Within PET-OMat-S (machine-learned potential), TaRh (P21/m) is found to have a lowest zone-centre optic mode frequency (negative when imaginary) of 68.57 1/cm.